DFT results

According to r²SCAN, cleavage along a (111) plane doped with La at Cu sites in Cu (No. 225) (1 La per 4 primitive in-plane unit cells (planar density 4.52 × 10¹⁴ cm⁻²), electrically neutral cell, fracture plane between layers initially 2.06 Å apart) (remark: the guests by themselves already part the crystal) has a decohesion energy without relaxation at a separation of 2.2 Å beyond the equilibrium interplanar spacing of 1.207 J/m² and an ideal work of separation (rigid, fully separated) of 1.696 J/m².

At the r²SCAN level, cleavage along a (111) plane doped with N at Si sites in Si (No. 227) (1 N per 4 primitive in-plane unit cells (planar density 1.95 × 10¹⁴ cm⁻²), electrically neutral cell, fracture plane between layers initially 2.36 Å apart) shows a decohesion energy without relaxation at a separation of 2.2 Å beyond the equilibrium interplanar spacing of 2.958 J/m² and an ideal work of separation (rigid, fully separated) of 3.102 J/m².